DFT results

amorphous InGaZnO4 (cooled at 3 K/ps), In atom (neighbours O at 2.07, 2.11, 2.12, 2.16 and 2.19 Å; nearest metal Zn at 2.97 Å; 4.34 Å from the defect) at an O vacancy (charge +1; the missing O was bonded to 1 In, 1 Ga and 2 Zn; nearest metals Ga at 1.6 Å, In at 2.1 Å, Zn at 2.5 Å, Zn at 2.5 Å and Zn at 3.7 Å) by LAK on r2SCAN geometries (remark: not checked against measurements; a learned potential made the glass; the isotropic part lacks core polarization; this form is never the stable one in HSE06) -> ¹¹⁵In Fermi contact hyperfine coupling 85.0 MHz, A$_{min}$(¹¹⁵In) (hyperfine principal value of smallest magnitude) 81.0 MHz, second-strongest principal hyperfine coupling to the indium-115 nucleus 82.0 MHz, largest-magnitude principal value of the ¹¹⁵In hyperfine tensor 91.0 MHz